Simulation summary

According to r2SCAN on HSE06 geometries, the B–O complex (B_Al–O_N) in wurtzite aluminum nitride [#186] (charge 0, spin 1/2, about Cs symmetry, nucleus: Al with 4 N at 1.89 to 1.92 Å, 3.11 Å from the atom with the most spin, mean of 2 alike) has a ²⁷Al CQ of 1.82 MHz and a Voronoi spin population of the atom of 0.014 electrons.